Computed values

At the r²SCAN+rVV10 level, C24H20BNa (I-42m) shows an effective mass of electrons in the (001) plane of 2.7 mₑ and an electron mass parallel to the c-axis of 4.7 mₑ.

At the r²SCAN+U shifted to the HSE06 gap level, NiP2O6 (C2/c) shows a threshold energy for direct absorption of 1 per micrometer of 6.09 eV, a calculated blueshift of the absorption onset from the bandgap of 0.14 eV, a threshold energy for direct absorption of 10 per micrometer of 6.84 eV, an α_direct at λ = 589 nm of 0.00 per μm and a η_max of an ideal 0.5 μm thick solar cell (direct transitions only) of 0.0 %.